Calculated properties

(101)-oriented α-cristobalite SiO2 with a single-silanol surface concentration of 4.9 × 10¹⁴ cm⁻², adsorbed product of the step O-SiMe2(OMe)* + O3 → O-SiMe(OMe)(OOOMe)* (earlier: SiMe2(OMe)2 binds at O-H and loses OMe as MeOH), coverage 0.61 per nm² by r²SCAN on r²SCAN+rVV10 geometries (remark: the product may have lower forms) -> change in vacuum level on adsorption (after minus before) -0.55 eV
indium gallium oxide (amorphous, 2 In per 1 Ga), In atom (bonded to 5 O at 2.05 to 2.27 Å), defect-free, quenched sample 8 by r²SCAN (remark: such values missed their lab check, which had only other elements; a learned potential made the glass) -> C_Q(¹¹⁵In) -187 MHz, asymmetry η_Q of the quadrupole coupling tensor 0.89